First-principles data

With r2SCAN, we obtain for ferroelectric lithium metaniobate (uniaxial strain ε = +1.2% along [0001]) a lowest optical phonon at the zone centre (negative if imaginary) of 156.7 cm⁻¹, a mean lattice thermal conductivity at 300 K of 4.420 W/(m K), a lattice thermal conductivity across the c axis at 300 K of 3.914 W/(m K), a lattice thermal conductivity along the c axis at 300 K of 5.430 W/(m K) and a mean lattice thermal conductivity at 300 K with a single isotope of each element of 4.427 W/(m K). As measured, unstrained LiNbO3 (R3c) has a thermal conductivity of 4.6 W/(m K), a thermal conductivity of 4.5 W/(m K) (single crystal, in the basal plane, 300 K) and a thermal conductivity of 4.4 W/(m K) (single crystal, along c, 300 K). With M06-SX, we obtain for Hg3ZnS3Se in P3m1 a computed band gap of 0.62 eV. With PBEsol, we obtain for BaPtTlSn2 in Imm2, no. 44 an elastic Debye temperature of 173.1 K. With SOGGA, we obtain for Al4NAs3 in Pmm2, no. 25 a density of states within about 0.2 eV of the Fermi level of 0.053 states/eV per atom. With PBEsol, we obtain for Sc4TiNbIn6 in I4/mmm, no. 139 a formation energy of -0.36 eV/atom. With HSE06, we obtain for ordered Mg0.75Zn0.25O in P4/nmm, no. 129 ((001) plane strained biaxially by -2.25%, remaining dimensions unchanged) a computed smallest direct gap of 5.703 eV. With r2SCAN, we obtain for Mg2BN2Br in C2/c a volume of 15.4 Å³/atom. Calculations on Ga2Al3P3As2 in Imm2, no. 44 with PBEsol (remark: doubtful) yield a mean electron effective mass of 0.36 m_e. Calculations on Mg2Zn3Se3Te2 in Cm, no. 8 with PBEsol yield a static dielectric constant of 9.6. With LDA, we obtain for ordered Sn0.1Ge0.3Si0.6 in Imm2, no. 44 a shear modulus (Hill average) of 55.14 GPa, a Young's modulus (Hill average) of 135.4 GPa, a Poisson's ratio (Hill average) of 0.228, a Vickers hardness (empirical estimate) of 8.327 GPa, a longitudinal speed of sound in a polycrystal of 6.308 km/s and a transverse speed of sound in a polycrystal of 3.744 km/s. Calculations on Al6P5As in P-4m2, no. 115 with GFN1-xTB (tight binding) yield a volume of 21.5 Å³/atom. Calculations on ordered BaAs0.5P3.5 in P1, no. 1 with PBEsol (remark: without LO-TO splitting) yield a highest zone-center phonon frequency of 455 cm-1. With PBEsol, we obtain for NbMn4In in F-43m, no. 216 a net magnetic moment of 0.51 μB/atom. With HSE06, we obtain for Ag2CuAl3 in P-3m1, no. 164 a density of states within about 0.2 eV of the Fermi level of 0.325 states/eV per atom. Calculations on Ga4Al2SbAs5 in C2, no. 5 with r2SCAN yield a formation energy of 0.02 eV/atom. With PBEsol, we obtain for SmIrPt in Imma, no. 74 a formation energy of -0.79 eV/atom. Calculations on BaIn2AgZn in I4mm, no. 107 with r2SCAN+D3(BJ)+SOC yield a formation energy of -0.37 eV/atom. With r2SCAN, we obtain for In2AlGaS4 in Cm, no. 8 (+1% equibiaxial strain in (010)) a longest distance from S to its first shell of neighbours of 2.312 Å and a strain normal to the (010) plane of -0.362 %. With HSE06, we obtain for CoSi2Al6 in P-62m, no. 189 a density of states within about 0.2 eV of the Fermi level of 0.157 states/eV per atom. Calculations on HP1-silicon(IV) sulfide in P2_1/c, no. 14 (under an applied pressure of 8 GPa) with MS1 yield a computed smallest direct gap of 2.717 eV. Calculations on VSnS2Te2 in P3m1, no. 156 with rVV10 yield a net magnetic moment of 0.18 μB/atom. With PBEsol, we obtain for Mg2HgZn2Se5 in I-4m2, no. 119 a formation energy of -0.78 eV/atom. With PBEsol, we obtain for Ag2InGaSe4 in I-42m, no. 121 a bulk modulus of 57 GPa. With GFN1-xTB (tight binding), we obtain for NbSi5C6 in P3m1 a computed band gap of 0.00 eV. Calculations on Sc2Hf3N4 in P-3m1, no. 164 with PET-OMAD-S (machine-learned potential) yield a lowest optical phonon at the zone centre (negative if imaginary) of 68.26 cm⁻¹. With r2SCAN, we obtain for Ag3NbS3Se in R3m, no. 160 a volume of 28.2 Å³/atom. Calculations on Ba2Zn in I4/mcm, no. 140 with OFR2 (remark: doubtful: it includes the strain energy of another functional's geometry) yield a formation energy of -0.07 eV/atom. Calculations on Be3HgTe4 in P-43m, no. 215 (-3% equibiaxial strain in (110)) with PET-OMAD-S (machine-learned potential) yield a volume of 24.1 Å³/atom. Calculations on Ba2H2Br3Cl in Pm, no. 6 with PBEsol yield a static dielectric constant of 8.9. With PET-OMAD-S (machine-learned potential), we obtain for Mg6ZnO7 in I4/mmm, no. 139 (+1.6% equibiaxial strain in (110)) a volume of 9.6 Å³/atom. With PBEsol, we obtain for stannite Cu2ZnGeS4 in I-42m (+1.6% uniaxial strain along [001]) a computed band gap of 0.39 eV. When unstrained Cu2ZnGeS4 (stannite, I-42m) is measured, the band gap is 2.25 eV (300 K, direct). With r2SCAN, we obtain for V2WTi2 in R-3m, no. 166 a density of 8.432 g/cm³, a mean distance to the nearest neighbour of 2.577 Å, a lattice constant a of 4.445 Å, a lattice constant c of 13.17 Å and a mean distance from the Ti site to its 8 nearest neighbours of 2.712 Å.